Calculated properties

When triclinic OsSi$_4$P$_4$ (P1, No. 1) is calculated with r2SCAN+rVV10, the density is 4.69 g/cm³, the energy above competing phases is -84 meV/atom and the cohesive energy is 5.05 eV/atom. We ran r2SCAN on monoclinic Ni$_3$IrSi$_4$ (Pm, No. 6) and found that its density is 7.93 g/cm³, its energy above competing phases is 11 meV/atom, its cohesive energy is 5.52 eV/atom and its states at Fermi level is 0.24 per eV per atom. We ran r2SCAN on trigonal K$_8$Li$_8$Pb$_7$AlF$_{48}$ (P312, No. 149) and found that its density is 3.96 g/cm³, its energy above competing phases is 31 meV/atom and its cohesive energy is 3.84 eV/atom. We ran r2SCAN on monoclinic Ta$_{44}$CrB$_{90}$ (C2/m, No. 12) and found that its density is 12.15 g/cm³, its energy above competing phases is 63 meV/atom, its cohesive energy is 7.42 eV/atom and its states at Fermi level is 0.30 per eV per atom. We ran r2SCAN+rVV10 on orthorhombic CaCdGa (Pnma, No. 62) and found that its density is 5.34 g/cm³, its energy above competing phases is 20 meV/atom, its cohesive energy is 2.66 eV/atom and its states at Fermi level is 0.38 per eV per atom. We ran r2SCANh on TlBiCu16Hg6Ge8S32 (Cm) (no spin) and found that its density is 5.44 g/cm³. When triclinic ordered CuIn$_{0.5}$Al$_{0.5}$SeS (P1, No. 1) is calculated with r2SCAN+rVV10, the density is 4.84 g/cm³, the energy above competing phases is 41 meV/atom and the cohesive energy is 3.98 eV/atom. When KMnPO4·H2O (Pmn21) is calculated with r2SCAN+U, the density is 2.99 g/cm³ and the energy above competing phases is -7 meV/atom. We ran r2SCAN+U on rhombohedral Ba$_2$ZnMoO$_6$ (R-3m, No. 166) and found that its density is 6.38 g/cm³ and its energy above competing phases is 31 meV/atom. When tetragonal CsCd$_4$As$_3$ (P4/mmm, No. 123) is calculated with r2SCAN, the density is 5.97 g/cm³, the energy above competing phases is -14 meV/atom and the cohesive energy is 2.06 eV/atom. When alpha-Cs$_2$MoO$_4$ is calculated with r2SCAN, the density is 4.35 g/cm³, the energy above competing phases is -165 meV/atom and the cohesive energy is 4.91 eV/atom. In experiments on it, the density is 4.38 g/cm³ (orthorhombic, 298 K). We ran r2SCAN on triclinic Pb$_{15}$Zr$_{16}$TaO$_{48}$ (P1, No. 1) and found that its density is 7.86 g/cm³, its energy above competing phases is 127 meV/atom, its cohesive energy is 6.15 eV/atom and its states at Fermi level is 0.00 per eV per atom.